First-principles data

When CaAgPb (P-62m) is calculated with PET-OMAD, Reuss's bound at 300 K (on a structure that the potential relaxed and DFT didn't), the MLFF Reuss bound on the bulk modulus at T = 300 K is 58 GPa. We ran a learned potential, Reuss's bound at 300 K, on a structure that the potential relaxed and DFT didn't on Ir3Zn2Ge (P-3m1) and found that its MLFF Reuss bound on the bulk modulus at T = 300 K is 227.1 GPa.